Mg3MnSe4 in P2/c by r2SCAN => electron density of states mass 0.67 m_e, effective density of conduction states at 300 K 1.4e+19 per cm³, distance to the next conduction band of its spin 0.00 eV, hole mass 0.85 m_e, hole density of states mass 1.0 m_e, effective density of valence states at 300 K 2.6e+19 per cm³